First-principles data

1. Nd10Bi5O11 [I4/m]: r²SCAN+rVV10 difference between the maximum and minimum plasma frequencies 1.99 eV